Relaxed structures from a DFT study of interstitial O near the interface of monoclinic HfO2(001) on amorphous SiO2

They can include metastable forms and reference structures, such as a clean host or a free molecule. Learned potentials proposed many of the starting structures, and made any amorphous part.

A periodic cell (Hf50O179Si39, charge +1, net moment 1 μB), relaxed in HSE06:
268
Lattice="11.4649 0 0 0.1224 11.5557 0 0 0 26.6217" pbc="T T T"
O 3.41 11.303 0.028
O 10.769 1.641 0.119
O 0.452 4.131 0.134
O 1.332 6.71 0.142
O 2.92 8.644 0.087
O 7.946 8.778 0.073
O 6.27 4.191 0.296
O 0.614 9.267 0.508
O 9.641 5.337 0.55
O 7.453 0.305 0.652
Hf 5.682 11.435 0.707
O 5.352 7.034 0.768
Hf 10 9.008 0.942
Hf 3.465 6.845 1.152
Hf 0.939 2.284 1.328
Hf 7.859 4.497 1.282
Hf 9.188 0.793 1.374
Hf 4.914 3.299 1.46
Hf 2.418 10.149 1.522
Hf 0.091 5.593 1.612
Hf 6.807 7.967 1.641
O 1.195 0.297 1.779
O 8.402 2.689 1.8
O 3.644 4.902 1.802
O 5.911 9.73 1.892
O 10.666 7.374 2.009
O 3.095 2.233 2.254
O 5.561 1.518 2.447
O 10.156 10.683 2.369
O 7.753 6.186 2.472
O 0.934 3.888 2.627
O 3.31 8.391 2.585
O 8.617 8.672 2.699
O 3.934 10.96 2.723
O 10.855 1.774 2.776
O 6.372 4.027 2.838
O 1.728 6.376 2.772
O 10.31 5.136 3.222
O 8.212 0.57 3.282
O 1.286 9.779 3.277
O 3.592 2.96 3.401
O 5.888 7.576 3.477
Hf 0.226 0.029 3.658
Hf 7.183 2.258 3.719
Hf 9.496 7.006 3.719
Hf 4.888 9.357 3.748
Hf 2.544 4.782 3.786
Hf 3.989 0.988 4.045
Hf 8.691 10.309 4.092
Hf 10.864 3.364 4.197
Hf 6.34 5.703 4.207
Hf 1.764 8.025 4.167
O 1.962 0.813 4.411
O 8.876 3.065 4.528
O 4.329 5.397 4.492
O 6.68 10.044 4.467
O 11.241 7.585 4.57
O 10.561 10.579 5.039
O 5.896 1.319 5.062
O 1.327 3.688 5.145
O 8.231 5.962 5.124
O 3.66 8.293 5.169
O 4.395 10.766 5.318
O 11.188 1.499 5.359
O 6.617 3.801 5.398
O 2.069 6.127 5.406
O 8.97 8.408 5.37
O 3.624 2.049 5.903
O 1.37 9.012 5.938
O 8.303 11.316 5.92
O 10.506 4.413 5.975
O 5.967 6.62 6.053
Hf 1.624 1.759 6.311
Hf 6.314 10.988 6.31
Hf 8.491 4.075 6.373
Hf 3.949 6.383 6.402
Hf 10.856 8.643 6.364
Hf 9.921 0.442 6.727
Hf 5.332 2.769 6.738
Hf 0.773 5.085 6.836
Hf 7.715 7.373 6.814
Hf 3.129 9.683 6.772
O 2.161 11.468 7.05
O 8.983 2.254 7.142
O 4.378 4.556 7.148
O 6.732 9.146 7.111
O 11.33 6.883 7.25
O 10.892 10.296 7.647
O 6.222 1.065 7.673
O 1.664 3.367 7.734
O 8.581 5.676 7.776
O 4.017 7.976 7.774
O 4.798 10.537 7.925
O 0.121 1.302 7.963
O 7.035 3.64 8.005
O 2.461 5.934 8.04
O 9.364 8.213 8.038
O 8.837 0.097 8.52
O 4.293 2.452 8.546
O 2.029 9.321 8.514
O 11.168 4.725 8.631
O 6.677 7.053 8.683
Hf 7.922 1.887 8.921
Hf 1.101 11.132 8.895
Hf 3.336 4.225 8.994
Hf 5.681 8.825 8.957
Hf 10.235 6.532 9.093
Hf 4.71 0.615 9.304
Hf 0.172 2.905 9.4
Hf 9.386 9.852 9.379
Hf 7.109 5.224 9.458
Hf 2.498 7.571 9.479
O 2.715 0.28 9.673
O 7.401 9.553 9.741
O 9.649 2.45 9.877
O 5.104 4.911 9.87
O 0.538 7.112 9.936
O 11.267 10.158 10.206
O 6.597 0.862 10.265
O 2.035 3.201 10.323
O 8.977 5.383 10.393
O 4.439 7.758 10.397
O 7.347 3.307 10.542
O 5.146 10.249 10.519
O 0.478 1.011 10.564
O 2.844 5.623 10.646
O 9.705 7.925 10.738
O 4.326 1.637 11.076
O 2.119 8.839 11.118
O 8.98 10.967 11.146
O 11.262 3.881 11.265
Hf 2.331 1.229 11.549
O 6.726 6.133 11.519
Hf 9.225 3.634 11.6
Hf 4.718 5.936 11.645
Hf 7.07 10.477 11.621
Hf 0.12 8.249 11.734
Hf 6.137 2.215 11.811
Hf 3.865 9.478 11.912
Hf 10.768 11.546 11.85
Hf 1.56 4.609 12.056
O 3.022 11.147 12.341
Hf 8.406 7.046 12.425
O 7.527 8.778 12.389
O 5.018 3.878 12.493
O 1.468 6.875 12.59
O 11.021 9.84 12.71
O 9.644 1.665 12.8
O 7.215 0.685 12.884
O 2.553 2.908 12.866
O 4.013 7.71 13
O 7.624 3.081 13.051
O 9.343 4.963 13.083
O 5.452 10.53 13.096
O 0.699 0.658 13.171
O 10.48 7.079 13.204
O 3.292 5.397 13.283
O 4.793 1.626 13.606
Si 4.01 3.135 13.56
Si 2.725 6.89 13.606
Si 8.259 1.715 13.656
O 0.464 4.784 13.665
Si 10.576 5.581 13.955
Si 5.034 0.077 14.249
O 1.608 9.83 14.28
O 8.04 6.927 14.385
Si 0.826 11.285 14.488
O 3.931 3.555 15.07
O 2.316 7.417 15.077
O 10.778 11.009 15.051
O 3.912 11.11 15.088
O 8.212 1.687 15.274
O 6.149 0.26 15.386
O 10.368 5.346 15.543
Si 1.627 8.81 15.554
O 8.974 9.079 15.558
O 1.493 0.404 15.75
Si 8.212 7.652 15.801
O 11.55 8.654 15.982
Si 10.352 9.763 16.011
Si 6.906 1.39 16.241
Si 2.898 11.143 16.328
O 6.018 2.741 16.451
Si 4.63 3.591 16.512
O 6.765 7.868 16.461
O 2.48 9.605 16.686
O 4.808 5.158 16.835
O 9.012 6.863 16.996
Si 10.226 5.808 17.085
O 3.542 2.968 17.514
O 10.209 10.328 17.496
O 3.401 0.331 17.602
O 0.137 6.51 17.556
O 7.228 0.767 17.691
O 4.56 7.701 17.689
Si 6.066 8.314 17.829
O 6.3 9.9 17.924
Si 4.183 6.144 17.964
O 2.602 5.96 18.116
O 9.981 4.653 18.238
Si 3.08 1.712 18.395
O 1.505 1.749 18.712
Si 7.042 11.092 18.726
Si 1.179 6.328 18.765
Si 10.06 10.584 19.066
O 6.622 7.685 19.234
O 4.911 5.678 19.327
O 10.752 0.366 19.429
O 8.471 10.693 19.386
O 1.31 7.685 19.608
O 3.985 1.765 19.717
Si 10.675 4.358 19.706
O 0.617 5.162 19.735
Si 0.381 1.465 19.848
O 10.732 9.367 19.899
O 5.984 11.452 19.882
O 10.996 2.816 20.021
Si 6.1 6.431 20.104
O 7.325 5.43 20.365
O 1.801 10.096 20.389
Si 0.71 8.892 20.462
Si 4.817 0.799 20.699
O 9.746 4.835 20.95
O 1.188 0.97 21.185
Si 2.202 11.195 21.519
O 3.801 11.498 21.495
O 5.778 1.698 21.623
Si 8.283 4.988 21.584
O 5.442 6.813 21.551
O 0.526 8.453 22.019
O 5.167 4.179 22.062
O 7.699 3.583 22.203
Si 6.204 2.991 22.458
Si 5.007 5.687 22.62
O 8.239 6.167 22.727
O 1.759 10.534 22.942
O 3.51 5.837 23.178
Si 0.741 9.328 23.359
O 5.95 5.808 23.93
O 10.775 9.827 23.905
O 6.019 2.523 24.009
Si 7.341 6.595 24.017
O 7.009 8.15 24.262
O 9.982 0.714 24.361
O 1.579 4.754 24.388
O 8.245 10.343 24.448
O 3.617 1.276 24.469
O 11.42 2.81 24.492
Si 3.105 5.093 24.543
O 1.349 8.418 24.562
Si 9.759 10.739 24.749
O 10.576 5.303 24.758
Si 4.724 2.384 24.947
O 4.014 3.847 24.979
O 1.079 0.435 25.14
Si 0.267 4.245 25.127
Si 11.203 1.377 25.165
O 8.116 6.078 25.348
Si 7.241 9.391 25.287
Si 2.584 0.841 25.659
O 3.271 6.175 25.785
Si 9.673 6.183 25.756
O 5.954 10.217 25.765
O 10.236 7.652 25.995
Si 1.435 8.248 26.148
O 9.932 10.696 26.375
O 5.078 1.89 26.472
O 2.264 2.182 26.501

A periodic cell (Hf50O179Si39, charge -1, net moment 1 μB), relaxed in HSE06:
268
Lattice="11.4649 0 0 0.1224 11.5557 0 0 0 26.6217" pbc="T T T"
O 3.359 11.263 0.002
O 10.781 1.626 0.122
O 2.854 8.594 0.087
O 7.929 8.801 0.092
O 0.456 4.104 0.174
O 1.168 6.713 0.202
O 6.205 4.144 0.32
O 0.576 9.293 0.517
O 9.634 5.345 0.583
O 7.462 0.314 0.652
Hf 5.684 11.462 0.709
O 5.407 6.995 0.898
Hf 9.992 9.019 0.947
Hf 3.482 6.76 1.004
Hf 1.008 2.27 1.341
Hf 7.8 4.512 1.264
Hf 9.198 0.828 1.372
Hf 4.842 3.252 1.534
Hf 2.415 10.118 1.515
Hf 0.126 5.605 1.623
Hf 6.824 8.005 1.69
O 1.155 0.255 1.771
O 8.397 2.716 1.79
O 3.578 4.849 1.793
O 5.899 9.76 1.891
O 10.634 7.383 2.017
O 3.05 2.081 2.131
O 5.606 1.487 2.43
O 10.143 10.707 2.372
O 7.765 6.204 2.492
O 3.322 8.407 2.58
O 0.953 3.873 2.654
O 8.627 8.705 2.72
O 3.915 11.001 2.703
O 10.863 1.785 2.772
O 6.391 4.063 2.844
O 1.742 6.357 2.791
O 8.231 0.608 3.297
O 10.332 5.153 3.271
O 1.28 9.763 3.292
Hf 0.218 0.017 3.634
O 5.974 7.664 3.559
Hf 7.174 2.288 3.713
O 3.958 3.146 3.668
Hf 9.505 7.01 3.715
Hf 4.857 9.399 3.727
Hf 2.626 4.704 3.765
Hf 3.934 1.111 3.968
Hf 1.797 7.988 4.13
Hf 8.682 10.337 4.085
Hf 10.879 3.372 4.178
Hf 6.345 5.747 4.194
O 1.928 0.853 4.399
O 4.335 5.607 4.447
O 8.876 3.086 4.529
O 6.673 10.109 4.451
O 11.248 7.595 4.571
O 10.555 10.576 5.048
O 5.888 1.343 5.064
O 8.24 5.974 5.148
O 1.34 3.659 5.159
O 3.66 8.301 5.174
O 4.371 10.769 5.312
O 11.159 1.498 5.364
O 6.609 3.824 5.398
O 2.071 6.099 5.416
O 8.968 8.421 5.381
O 1.379 8.991 5.941
O 8.295 11.332 5.934
O 3.606 1.958 5.982
O 10.517 4.407 5.991
O 5.985 6.604 6.1
Hf 1.605 1.762 6.3
Hf 8.49 4.094 6.35
Hf 10.871 8.652 6.338
Hf 6.285 11.021 6.27
Hf 3.954 6.414 6.373
Hf 9.914 0.45 6.709
Hf 5.312 2.773 6.695
Hf 3.124 9.699 6.738
Hf 0.784 5.09 6.808
Hf 7.723 7.393 6.802
O 2.106 11.45 7.037
O 8.974 2.266 7.141
O 4.325 4.547 7.095
O 6.719 9.163 7.099
O 11.32 6.884 7.247
O 6.222 1.088 7.672
O 1.661 3.38 7.747
O 10.884 10.309 7.652
O 8.586 5.692 7.791
O 4.017 8.001 7.775
O 4.79 10.566 7.918
O 0.112 1.319 7.971
O 7.031 3.666 7.997
O 2.461 5.958 8.047
O 9.367 8.226 8.049
O 8.839 0.116 8.532
O 2.029 9.334 8.521
O 4.32 2.485 8.564
O 11.171 4.739 8.644
O 6.688 7.08 8.703
Hf 7.914 1.906 8.895
Hf 5.68 8.845 8.928
Hf 1.094 11.136 8.876
Hf 3.329 4.237 8.966
Hf 10.239 6.54 9.075
Hf 4.716 0.634 9.278
Hf 0.171 2.918 9.385
Hf 7.113 5.239 9.43
Hf 9.388 9.871 9.357
Hf 2.498 7.585 9.453
O 2.713 0.307 9.653
O 7.403 9.571 9.735
O 5.102 4.947 9.846
O 9.644 2.469 9.876
O 0.537 7.134 9.931
O 11.262 10.158 10.21
O 6.598 0.867 10.26
O 2.034 3.208 10.323
O 8.968 5.4 10.409
O 4.431 7.77 10.397
O 7.337 3.321 10.533
O 5.144 10.258 10.507
O 0.475 1.017 10.566
O 2.838 5.625 10.642
O 9.702 7.924 10.755
O 4.328 1.637 11.076
O 2.113 8.851 11.121
O 8.98 10.969 11.153
O 11.261 3.891 11.269
Hf 2.334 1.236 11.524
O 6.721 6.144 11.531
Hf 9.221 3.649 11.582
Hf 4.718 5.954 11.618
Hf 7.07 10.477 11.603
Hf 0.12 8.26 11.722
Hf 6.138 2.22 11.791
Hf 10.768 11.548 11.841
Hf 3.859 9.484 11.891
Hf 1.563 4.611 12.036
O 3.016 11.156 12.335
Hf 8.414 7.048 12.399
O 7.529 8.779 12.388
O 5.017 3.88 12.481
O 1.466 6.883 12.583
O 11.029 9.85 12.718
O 9.642 1.662 12.803
O 7.206 0.687 12.881
O 2.551 2.909 12.859
O 7.621 3.086 13.043
O 4.008 7.73 13.002
O 9.353 4.957 13.09
O 5.448 10.527 13.088
O 0.689 0.662 13.181
O 10.486 7.082 13.212
O 3.299 5.406 13.274
Si 4.01 3.137 13.541
O 4.793 1.629 13.604
Si 8.253 1.718 13.642
Si 2.725 6.896 13.592
O 0.482 4.794 13.666
Si 10.588 5.581 13.949
Si 5.029 0.078 14.231
O 1.605 9.825 14.284
O 8.051 6.923 14.381
Si 0.814 11.277 14.482
O 3.924 3.548 15.057
O 2.316 7.409 15.073
O 10.773 10.998 15.066
O 3.905 11.118 15.077
O 8.199 1.687 15.266
O 6.139 0.248 15.38
O 10.384 5.333 15.544
Si 1.63 8.801 15.55
O 8.974 9.068 15.581
O 1.482 0.39 15.754
Si 8.221 7.631 15.798
O 0.091 8.645 15.993
Si 10.355 9.751 16.022
Si 6.897 1.379 16.229
Si 2.895 11.137 16.318
O 6.004 2.727 16.452
Si 4.616 3.579 16.5
O 6.776 7.832 16.472
O 2.49 9.595 16.68
O 4.792 5.146 16.824
O 9.027 6.846 16.996
Si 10.241 5.791 17.084
O 3.527 2.956 17.502
O 10.217 10.316 17.509
O 3.4 0.321 17.595
O 0.153 6.491 17.56
O 7.226 0.751 17.678
O 4.571 7.684 17.7
Si 6.082 8.287 17.84
O 6.321 9.873 17.922
Si 4.194 6.125 17.973
O 2.614 5.952 18.147
O 9.993 4.639 18.243
Si 3.082 1.698 18.394
O 1.509 1.73 18.723
Si 7.044 11.08 18.72
Si 1.183 6.317 18.782
Si 10.063 10.573 19.078
O 6.632 7.66 19.245
O 4.947 5.64 19.311
O 10.756 0.355 19.437
O 8.473 10.693 19.387
O 1.297 7.675 19.62
O 3.997 1.759 19.705
Si 10.678 4.344 19.72
O 0.621 5.147 19.744
Si 0.39 1.448 19.865
O 10.726 9.355 19.911
O 5.977 11.436 19.864
O 11.005 2.801 20.024
Si 6.113 6.4 20.12
O 7.347 5.413 20.378
O 1.796 10.083 20.391
Si 0.704 8.88 20.487
Si 4.826 0.794 20.697
O 9.75 4.814 20.961
O 1.193 0.947 21.197
O 5.434 6.784 21.546
Si 2.21 11.17 21.534
O 3.806 11.485 21.478
O 5.803 1.687 21.6
Si 8.29 4.972 21.616
O 5.19 4.157 22.047
O 0.516 8.444 22.035
O 7.709 3.563 22.223
Si 6.208 2.968 22.48
Si 4.995 5.657 22.63
O 8.258 6.16 22.742
O 1.786 10.488 22.944
O 3.505 5.812 23.162
Si 0.727 9.317 23.389
O 5.975 5.772 23.909
O 10.76 9.873 23.865
O 6.018 2.454 24.007
Si 7.349 6.575 24.043
O 7.018 8.13 24.287
O 9.958 0.745 24.368
O 3.626 1.188 24.443
O 8.239 10.334 24.437
O 11.434 2.832 24.505
O 1.614 4.801 24.455
Si 3.163 5.136 24.61
O 1.279 8.399 24.595
Si 9.747 10.763 24.748
O 10.594 5.305 24.798
Si 4.694 2.337 24.936
O 3.988 3.769 24.856
O 1.044 0.401 25.077
Si 11.202 1.393 25.168
Si 0.31 4.26 25.167
Si 7.238 9.393 25.301
O 8.117 6.033 25.363
Si 2.551 0.792 25.614
O 3.513 6.119 25.787
Si 9.678 6.178 25.79
O 5.951 10.23 25.755
O 10.169 7.681 25.98
Si 1.349 8.197 26.192
O 2.199 2.159 26.394
O 9.918 10.703 26.365
O 5.027 1.863 26.474
